1. Al₄AgTi₅ in P4/mmm, No. 123: hybrid DFT (HSE06) calculated band-gap energy 0.00 eV
2. Zn₄MgSe₅ in I4̄m2, No. 119, -3% (001) biaxial strain: hybrid DFT (HSE06) calculated band-gap energy 2.63 eV
3. Zr2N2Se in P-3m1: hybrid DFT (HSE06) calculated band-gap energy 1.16 eV
4. VHfB₄ in Pmma, No. 51, superlattice period 2 + 2: hybrid DFT (HSE06) calculated band-gap energy 0.00 eV
5. AlNiWTi in F4̄3m, No. 216: hybrid DFT (HSE06) calculated band-gap energy 0.00 eV
6. In₂CoZr₆ in P6̄2m, No. 189: DFT (r2SCAN) calculated band-gap energy 0.00 eV
7. Al₂In₂PAs₃ in P3m1, No. 156, +2.4% (101̄0) biaxial strain: GLLB-SC calculated band-gap energy 1.05 eV
8. InAgSSe in Cc, No. 9: LAK calculated band-gap energy 1.00 eV
9. Cd₂Zn₂OTe₃ in C2, No. 5: DFT (r2SCAN) calculated band-gap energy 0.45 eV
10. BaScHg2Al2 in P-3m1: hybrid DFT (HSE06) calculated band-gap energy 0.00 eV
11. Hf2VMo2 in R-3m, +3.6% uniaxial strain along [11-20]: DFT (PBEsol) calculated band-gap energy 0.00 eV
12. Mo₃S₅Se in Cm, No. 8: r2SCAN+rVV10 calculated band-gap energy 0.00 eV
13. Ru5Ir in P-62m: hybrid DFT (HSE06) calculated band-gap energy 0.00 eV
14. SnCs₂BrCl₃I₂ in Fmm2, No. 42: GW (G₀W₀@HSE06) calculated band-gap energy 3.86 eV
15. InGaAl2Sb4 in Pmm2: DFT (PBEsol) calculated band-gap energy 0.45 eV
16. Ga₂In₂Se₂STe in Cm, No. 8: PBE0 calculated band-gap energy 1.87 eV